With PBEsol, we obtain for Mg2LaZnHg [Cmcm] a mean distance from Hg to its 5 nearest neighbours of 2.794 Å.